[r²SCAN ΔSCF] Ti3AlC(001)–amorphous HfO2–Ti3AlC(001) junction, Al atom (bonded to 1 O at 1.84 Å and 8 Ti at 2.67 to 3.21 Å; bonded to the added O; 4.1 Å into the electrode from the electrode's outer plane) at interstitial O (4.0 Å into the electrode from the electrode's outer plane) in a stack (remark: atoms' shifts narrowly missed their lab check; one small model of the interface; the stack's own moments are left out; the frozen core made Al's shifts 12% off in test molecules): core-level Al 2p binding-energy shift (relative to the same atom without the defect) = 0.55 eV